At the r2SCAN level, Hf₃NbFe₈ [P3m1, No. 156] shows a magnetic moment of 1.27 μ_B/atom.

At the r2SCAN level, Ca₃Ir₂Ge₂ [Pbcm, No. 57] shows a shear modulus μ of 41 GPa and a modulus of elasticity of 104 GPa.

According to HSE06+D3, Pb₁₈TiSiO₂₂ [I4, No. 79] has a cell volume per atom of 17.6 Å³ per atom.

At the r2SCAN level, the (100) surface of CoAsP [P21/c] shows an adsorption energy of the undissociated NH₃ molecule with the r²SCAN meta-GGA of -0.83 eV.